[r2SCAN + T-matrix and Boltzmann transport] 4H-silicon carbide, Y_C, 4H phase, k site of the C sublattice, net charge +3, off-center relaxation of Y to a vacancy–interstitial-type geometry, N_def = 1 x 10^20 cm^-3, no phonon scattering by free electrons or holes (remark: this method missed its lab check on dopants that give free carriers; the defect's scattering is probably a little low): lattice thermal conductivity at 300 K (perpendicular to c) = 126 W/(m K), lattice thermal conductivity at 300 K (along c) = 122 W/(m K)